When BeGaAlSe4 (space group I-4) (+1.6% biaxial strain in the (001) plane) is calculated with PBEsol, the softest optical mode frequency at q = 0 (negative if unstable) is 90.90 cm^-1.

We ran HSE06 on MnFe2ZnN (space group P4/mmm, #123) and found that its ΔE_f is -0.07 eV atom⁻¹.

When SnSi7 (space group Cm) (+1.6% biaxial strain in the (001) plane) is calculated with HSE06, the average volume per atom is 22.1 Å³ per atom.

We ran LDA on SnGe2N4 (space group Imma, #74) and found that its harmonic mean of the directional hole effective masses is 0.705 m₀.